First-principles data

With GGA-PBE, we obtain for AlN (space group Fm$\bar{3}$m, #225) a unit-cell edge length a of 4.067 Å. When it is measured, a = 4.045 Å (rock-salt (B1), X-ray powder diffraction). Calculations on CuO (space group P4$_{2}$/mmc, #131) with GGA-PBEsol yield a unit-cell edge length a of 2.898 Å, a cell parameter along the c axis of 5.101 Å, a density of 6.167 g/cm^3, a nearest-neighbor distance averaged over all atoms of 1.930 Å and a separation of the closest pair of atoms of 1.930 Å. In experiments on CuO (tenorite, C2/c), the density is 6.4 g/cm³. Calculations on N$_{O}$ (next to 2 Co and 1 Ga) in Na$_{2}$CoGaO$_{4}$ (space group C2/m, #12) (1 out of 16) with GGA-PBEsol yield a unit-cell edge length a of 10.64 Å, a lattice parameter b of 2.940 Å, a cell parameter along the c axis of 5.088 Å, a ⟨d$_{NN}$⟩ (dopant site, 3-fold coordination) of 1.892 Å and a volume change per atom of 0.460 %. With GGA-PBE, we obtain for S$_{N}$ in rock-salt ScN (space group Fm$\bar{3}$m, #225) (6.25% S doping) a unit-cell edge length a of 4.558 Å, a ⟨d$_{NN}$⟩ (dopant site, 6-fold coordination) of 2.426 Å and a volume change per atom of 3.142 %. Calculations on LiCo3Fe3Ge4 (space group R3m) with GGA-PBE yield a unit-cell edge length a of 5.012 Å, a cell parameter along the c axis of 19.12 Å, a density of 7.688 g/cm^3, a nearest-neighbor distance averaged over all atoms of 2.421 Å and a mean Ge–neighbor distance (6 nearest neighbors) of 2.468 Å. With r²SCAN, we obtain for TiTaGe$_{2}$Si$_{2}$ (space group C2, #5) a unit-cell edge length a of 4.892 Å, a lattice parameter b of 8.506 Å, a cell parameter along the c axis of 4.985 Å, a density of 7.897 g/cm^3, a nearest-neighbor distance averaged over all atoms of 2.577 Å and a cell angle beta (conventional cell) of 119.3 degrees. Calculations on W$_{3}$MoGeSi$_{7}$ (space group Pm, #6) with r²SCAN yield a unit-cell edge length a of 4.540 Å, a lattice parameter b of 4.563 Å, a cell parameter along the c axis of 7.892 Å and a cell angle beta (conventional cell) of 90.30 degrees. Calculations on Se substituting for Sb (site 2 of 2) in Ga2AsSb (space group R3m) (1 in 8) with r²SCAN yield a unit-cell edge length a of 4.174 Å, a cell parameter along the c axis of 40.91 Å, a ⟨d$_{NN}$⟩ (dopant site, 4-fold coordination) of 2.587 Å and a volume change per atom of -0.231 %.